SOGGA predicts that NiSiGe [P4/mmm] has a DOS within ~0.4 eV of EF of 0.323 states/eV per atom.
DFT-r2SCAN predicts that a V_Cr[0] center in Cr4MoHf [F-43m] (24-atom cell) has a DOS within ~0.4 eV of EF of 0.862 states/eV per atom.
r²SCAN+rVV10 gives AlPt2Pd [P4/mmm] a DOS within ~0.4 eV of EF of 0.661 states/eV per atom.
r²SCAN-L gives Ba2Pd6SiP [R-3m] a DOS within ~0.4 eV of EF of 0.365 states/eV per atom.
DFT-PBEsol gives Bi2ZnO6 [P-31m] a DOS within ~0.4 eV of EF of 0.411 states/eV per atom.
vdW-DF-cx predicts that a Ga_Ge center (next to 1 C) in ordered Ge2.5Si4.5C [Pmm2] (1 in 20) has a DOS within ~0.4 eV of EF of 0.083 states/eV per atom.
DFT-HSE06 gives a neutral Sb-on-Si antisite in Ni9Si2Sb [P4/mmm] (48-atom cell) (remark: doubtful: the average over energy may be far from the value at the Fermi level itself, and can even change the other way) a DOS within ~0.4 eV of EF of 0.323 states/eV per atom.
DFT-HSE06 gives a Cu_Pd center (5-fold site) in Sn2Pd4Mg [R-3m] (1 in 16) a DOS within ~0.4 eV of EF of 0.347 states/eV per atom.
DFT-r2SCAN gives a Se_C[0] center in Hf2CSe [P6_3/mmc] (32-atom cell) a DOS within ~0.4 eV of EF of 0.278 states/eV per atom.
DFT-r2SCAN predicts that a neutral C interstitial in RhCo3 [P63/mmc] (24-atom cell) has a DOS within ~0.4 eV of EF of 0.773 states/eV per atom, an electron spin polarization in an energy window around EF of -59.81 % and a largest on-site spin moment of 2.037 μB.
r²SCAN+SOC predicts that Sc5GeS5 [C2/m] has a DOS within ~0.4 eV of EF of 0.219 states/eV per atom.
WC predicts that a Pt_Cu center (next to 6 Au and 6 Cu) in Cu5Au4 [I4/mmm] (1 in 15) has a DOS within ~0.4 eV of EF of 0.280 states/eV per atom.
DFT-r2SCAN predicts that a Ti_W center (site 2 of 2) in Cr2W3N5 [P-6m2] (1 in 12) has a DOS within ~0.4 eV of EF of 0.667 states/eV per atom.
DFT-r2SCAN predicts that a Pt_Ni center in CuNiCoTi [F-43m] (1 in 8) has a DOS within ~0.4 eV of EF of 0.537 states/eV per atom.
DFT-HSE06 gives a P_As center (next to 6 Hf) in HfMnAs2 [P-3m1] (25% P) a DOS within ~0.4 eV of EF of 0.225 states/eV per atom, an electron spin polarization in an energy window around EF of 24.47 %, a total spin moment per cell of 8.435 μB and a largest on-site spin moment of 4.359 μB.
DFT-HSE06 predicts that an I_S center in 1T-tantalum disulfide (5.56% I) has a DOS within ~0.4 eV of EF of 0.211 states/eV per atom.